DFT results

CHCHC on O/Rh(211) at an O precoverage of 5.6 atoms/nm² (1.07 nm² surface supercell) was studied in rev-vdW-DF2 (remark: this method missed its lab check on clean surfaces; the search may have missed a lower arrangement of the layer), where its formation energy ΔEf with respect to gaseous CH4 and H2 equals 3.16 eV and its adsorption energy difference from the bare surface (positive if weaker) equals 0.78 eV.

Within HSE06 (relaxed in HSE06), interstitial oxygen in amorphous indium gallium zinc oxide (In:Ga:Zn = 2:1:1) (at a site where it rests at charge 0 as a peroxide ion, with O bonded to In at 2.25 Å, In at 2.34 Å, and O bonded to In at 2.23 Å, In at 2.29 Å, In at 2.30 Å, Fermi level at the conduction band minimum, against ½O2) (remark: a learned potential made the glass; not checked against measurements, and a related check on crystals missed; one site in one model) is found to have a formation energy in charge state 0 of 0.81 eV and a formation energy in charge state -2 of -0.67 eV.

Within r2SCAN+rVV10//rev-vdW-DF2, the TiF2 adsorbate on the silicon-terminated (111) face of C54-structured TiSi2 already covered by 8.8 additional silicon atoms per square nanometer (1.36 nm² surface supercell) (remark: the same calculation in rev-vdW-DF2 missed its lab check on clean surfaces) is found to have a formation energy w.r.t. Ti(s) + HF(g) + H2(g) of -4.06 eV and an adsorption energy difference from the bare surface (positive if weaker) of -0.30 eV.

interstitial oxygen in amorphous indium gallium zinc oxide (In:Ga:Zn = 4:1:1) (at a site where it rests at charge 0 as a peroxide ion, with O bonded to Ga at 1.94 Å, Zn at 2.11 Å, In at 2.47 Å, and O bonded to In at 2.25 Å, In at 2.29 Å, Fermi level at the conduction band minimum, against ½O2) was studied in r²SCAN (remark: a learned potential made the glass; not checked against measurements, and a related check on crystals missed; one site in one model), where its formation energy in charge state 0 equals 0.72 eV and its formation energy in charge state -2 equals -0.36 eV.

the SiHOC(CH3)(CHC(CH3)(O)) adsorbate on Ni(111) was studied in optB88-vdW//rev-vdW-DF2 (remark: the same calculation in rev-vdW-DF2 missed its lab check), where its formation energy referenced to gas-phase CH4, H2O, SiH4 and H2 equals 2.63 eV.

amorphous indium zinc oxide (1:5 In:Zn) with one O replaced by N (O site with nearest neighbors before doping at 1.96, 1.98, 2.00 Å (Zn) and 2.23 Å (In), EC − EF = 0, energies referred to ½N2 and ½O2) was studied in DD-PBE0 (remark: a learned potential made the glass; not checked against measurements, and a related check on crystals missed; a single hole may be bound too weakly; one site in one model), where its formation energy in charge state 0 equals 4.65 eV.

Within optB88-vdW//rev-vdW-DF2, Ru(chd) adsorbed on Ru/Si-terminated CsCl-type RuSi(110) (chd: 1,3-cyclohexadiene) (remark: the same calculation in rev-vdW-DF2 missed its lab check) is found to have a formation energy w.r.t. Ru(s) + CH4(g) + H2(g) of 5.77 eV.

Within rev-vdW-DF2, CCCC/θ-CuAl2(001) (Al-terminated) (remark: this method missed its lab check) is found to have a formation energy ΔEf with respect to gaseous CH4 and H2 of 7.26 eV.

Ru(C2H5)Cp adsorbed on Ru(0001) was studied in RPBE//rev-vdW-DF2 (remark: the same calculation in rev-vdW-DF2 missed its lab check), where its formation energy w.r.t. Ru(s) + CH4(g) + H2(g) equals 8.52 eV.

CH on the (110) surface of tungsten was studied in rev-vdW-DF2 (remark: this method missed its lab check), where its formation energy ΔEf with respect to gaseous CH4 and H2 equals -0.11 eV.

amorphous indium gallium oxide (2:1 In:Ga) with one O replaced by N (O site with original O–In bond lengths of 2.14, 2.16, 2.20 and 2.38 Å, EF at the CBM, referenced to ½N2 and ½O2) was studied in HSE06 (remark: a learned potential made the glass; not checked against measurements, and a related check on crystals missed; one site in one model), where its formation energy in charge state +1 equals 4.99 eV and its formation energy in charge state -1 equals 3.75 eV.

Within r2SCAN+rVV10//rev-vdW-DF2, SiF3 on the (321) surface of molybdenum (remark: the same calculation in rev-vdW-DF2 missed its lab check) is found to have an energy of formation from HF(g), SiH4(g) and H2(g) of -5.81 eV.

interstitial fluorine in amorphous indium gallium zinc oxide (In:Ga:Zn = 2:3:1) (at a site where it rests at charge -1 as a fluoride ion, with F bonded to In at 2.21 Å, In at 2.23 Å, In at 2.44 Å, In at 2.46 Å, Fermi level at the conduction band minimum, against ½F2) was studied in DD-PBE0 (remark: a learned potential made the glass; not checked against measurements; one site in one model), where its formation energy in charge state -1 equals -3.37 eV.

CNH2 on the Hf/N-terminated (100) surface of HfN was studied in rev-vdW-DF2 (remark: this method missed its lab check; the program warned about an electronic state), where its energy of formation from CH4(g), NH3(g) and H2(g) equals 2.34 eV.

Within HISS, the H interstitial near the SiO2/Si(001) interface (model 2) (5.3 Å into the amorphous SiO2 from interface 1, bonded to 1 O at charge +1, bonded to 1 Si at charge -1, Fermi level at the VBM of Si, against H2 molecules) (remark: one site in one model; not checked against measurements) is found to have a defect formation energy in charge state +1 of 0.74 eV and a defect formation energy in charge state 0 of 2.30 eV.

CH2CNHC on the (0001) surface of cobalt was studied in optB88-vdW//rev-vdW-DF2 (remark: the same calculation in rev-vdW-DF2 missed its lab check), where its energy of formation from CH4(g), NH3(g) and H2(g) equals 4.23 eV.

A neutral Mo vacancy in MoC (space group P-6m2) was studied in PBEsol on r2SCAN geometries (remark: not checked against measurements), where its E_f (bulk Mo reference) equals 6.28 eV.

SiClOCH3/NbSi2(10-12) (Si-terminated) was studied in optB88-vdW//rev-vdW-DF2 (remark: the same calculation in rev-vdW-DF2 missed its lab check), where its formation energy with respect to gaseous CH4, H2O, SiH4, HCl and H2 equals -1.41 eV.

Within HSE06, hydrogen interstitial near the heterointerface of an amorphous Al2O3 film on amorphous InGaZnO4 (amorphous InGaZnO4 layer, 1.7 Å away from interface 1, bonded to 1 oxygen when the charge is +1, and to 1 gallium and 1 indium when it is -1, Fermi level at the top of the valence band of amorphous InGaZnO4, with respect to H2 molecules) (remark: one site in one model; its depth differs with its charge; not checked against measurements) is found to have a defect formation energy in charge state -1 of 4.32 eV.

PF2O adsorbed on Ir(111) was studied in RPBE//rev-vdW-DF2 (remark: the same calculation in rev-vdW-DF2 missed its lab check), where its formation energy referenced to gas-phase H2O, PH3, HF and H2 equals -1.87 eV.

an O2_i molecule in a-In-Ga-Zn-O at an In:Ga:Zn atomic ratio of 5:1:6 (at a site beside a void where it rests at charge 0 as a triplet O2 molecule, with O bonded to Zn at 2.33 Å, and O bonded to In at 2.56 Å, Fermi level at the conduction band minimum, against O2 gas) was studied in HSE06 (remark: a learned potential made the glass; not checked against measurements, and a related check on crystals missed; without dispersion; one site in one model; includes a lasting rearrangement of the glass), where its formation energy in charge state -1 equals 0.79 eV.

Within HSE06 (relaxed in HSE06), interstitial O in amorphous InGaZnO4 (at a site where it rests at charge 0 as a peroxide ion, with O bonded to Ga at 2.00 Å, Zn at 2.28 Å, and O bonded to Ga at 1.93 Å, Zn at 2.14 Å, In at 2.43 Å, Fermi level at the conduction band minimum, against ½O2) (remark: a learned potential made the glass; not checked against measurements, and a related check on crystals missed; one site in one model) is found to have a formation energy in charge state 0 of 0.80 eV.

Within DD-PBE0, F on O's site in amorphous Ga2O3 (at an O site originally bonded to Ga at 1.85 Å, Ga at 1.85 Å, Ga at 1.96 Å, Fermi level at the conduction band minimum, against ½F2 and ½O2) (remark: a learned potential made the glass; not checked against measurements; one site in one model; the ion has left its site, so it's more like an interstitial near a neutral vacancy) is found to have a formation energy in charge state -1 of -0.99 eV.

Al(C2H5) on the Al/Co-terminated (110) surface of CoAl was studied in optB88-vdW//rev-vdW-DF2 (remark: the same calculation in rev-vdW-DF2 missed its lab check), where its formation energy w.r.t. Al(s) + CH4(g) + H2(g) equals -0.28 eV.